First-principles data

When a neutral Zn interstitial in Sr4Zn (I4/mmm) (25-atom cell) is calculated with r²SCAN, the largest displacement of a host atom is 0.152 angstrom.
When the hexagonal BaCu2Si (10-10) surface (#194) (3.6 Å thick layer) is calculated with HSE, the calculated energy band gap is 0.00 eV.
Measurements on Cu2ZnSiS4 (Pmn21) find a band gap of 3.04 eV (orthorhombic, wurtzite-derived). When wurtz-stannite copper zinc silicon sulfide is calculated with DD-r2SCANH, the calculated largest gap near EF is 2.869 eV and the calculated HOMO-LUMO gap is 2.869 eV.
When Pt incorporated on the Hg sublattice (PtHg) in zincblende mercury selenide (#216) (site fraction 1/16) is calculated with r²SCAN, the lattice parameter a is 6.152 angstrom, the mean distance between the dopant and its 4 nearest neighbours is 2.453 angstrom and the relative change in volume per atom is -1.503 %.
We ran HSEsol on the cubic CuAuSn (110) surface (#216) (4.3 Å thick layer) (remark: doubtful: it includes the strain energy of another functional's geometry) and found that its surface formation energy is 0.94 J m-2.
We ran GGA-PBEsol on the trigonal Ni2Ga2Al (11-20) surface (#164) (6.0 Å thick layer) and found that its density of states N(E) averaged over approximately EF ± 0.2 eV is 0.489 states/eV per atom.
When the monoclinic bismuth oxyselenide (001) surface (#15) (8.6 Å thick layer) is calculated with DFT-LDA, the electron affinity (EA) is 4.33 eV.
When a neutral Mo vacancy (VMo) in orthorhombic W2Mo (#65) (W-rich case, periodic cell with 24 atoms) is calculated with GGA-PBEsol, the ΔEf is 3.59 eV.
We ran HSE on tetragonal TaSn2 (#140) and found that its density of states N(E) averaged over approximately EF ± 0.4 eV is 0.459 states/eV per atom.
We ran r²SCAN on Ag incorporated on the Zr sublattice (AgZr) (8-fold site) in Mn5Si3-type Zr5Si3 (site fraction 1/20) and found that its lattice parameter a is 7.979 angstrom, its lattice parameter c is 5.571 angstrom, its mean distance between the dopant and its 8 nearest neighbours is 2.844 angstrom and its relative change in volume per atom is -0.428 %.
We ran OFR2 on LaAg4Sn (F-43m) and found that its density of states N(E) averaged over approximately EF ± 0.4 eV is 0.504 states/eV per atom.
We ran GGA-PBEsol on Mn2Pt3Ni5 (P4/mmm) and found that its incompressibility is 205 GPa.